We ran WC on PtPdAg4 in Pmmm and found that its density of states within about 0.2 eV of the Fermi energy is 0.315 states/eV per atom. When TaNb₂C₂ in R3̄m is calculated with vdW-DF-cx, the enthalpy of formation is -0.65 eV per atom.